Computed values

Calculations on the reaction Mo(NtBu)2(NMe2)* + H2 → MoH(NtBu)(NHtBu)(NMe2)* on amorphous Ta$_{2}$O$_{5}$ (4.7 OH per nm²) with Mo(NtBu)2(NMe2)2 chemisorbed at a surface O-H site as O-Mo(NtBu)2(NMe2)* after loss of one dimethylamine molecule (in-plane cell area 1.27 nm², pressure of the gas 10 Pa) with transition-state theory on rev-vdW-DF2//r2SCAN+rVV10 (remark: not checked against measurements; one patch of a glass that a learned potential made; the reference surface relaxed to a lower form; the slab has a lower form; with estimated vibrations) yield a log10 of the rate constant from the adsorbed state in s⁻¹ at 250 °C of -3.7.
Calculations on MoO2Cl2 adsorbed on a full inhibitor layer of acetic acid (bound by AcOH → C2H3O2* + ½ H2; 5.2 per nm²), less one molecule per cell, on bare cubic TaN(100), distorted (1.54 nm² cell) with optB88-vdW//r2SCAN+rVV10 (remark: not checked against measurements; its electronic state is in doubt; the ideal slab's distortion is peculiar to this cell) yield an E$_{ads}$ of the molecule (negative = bound) of -3.92 eV.
With transition-state theory on optB88-vdW//r2SCAN+rVV10, we obtain for the reaction [C2H3O2]* + Ru(EtCp)(NC4H4) → EtCp* + [C2H3O2]Ru(NC4H4)* (Ru(EtCp)(NC4H4) = (ethylcyclopentadienyl)(pyrrolyl)ruthenium) at a full inhibitor layer of acetic acid (bound by AcOH → C2H3O2* + ½ H2; 5.6 per nm²) on pristine TiN(100) (in-plane cell area 1.78 nm², pressure of the gas 10 Pa) (remark: not checked against measurements; from a constrained structure, not a true saddle; its electronic state is in doubt; the final products' energy is unknown; with estimated vibrations) a log10 of the net rate per site in s⁻¹ at 150 °C, ignoring competing reactions of -54.0, a log10 of the net rate per site in s⁻¹ at 250 °C, ignoring competing reactions of -43.9 and a log10 of the net rate per site in s⁻¹ at 350 °C, ignoring competing reactions of -37.0.
With transition-state theory on ωB97M-V//r2SCAN+rVV10, we obtain for bis(cyclopentadienyl)dihydridomolybdenum adsorbed on amorphous HfO$_{2}$ with 6.7×10¹⁴ OH/cm² (cell footprint 1.19 nm²) (remark: not checked against measurements; one patch of a glass that a learned potential made) an Arrhenius activation energy of molecular desorption at 250 °C of 1.43 eV, a log10 of the rate constant for non-dissociative desorption in s⁻¹ at 150 °C of 0.5, a log10 of the rate constant for non-dissociative desorption in s⁻¹ at 250 °C of 3.8, a log10 of the rate constant for non-dissociative desorption in s⁻¹ at 350 °C of 6.0 and a log10 of the rate constant for non-dissociative desorption in s⁻¹ at 450 °C of 7.5.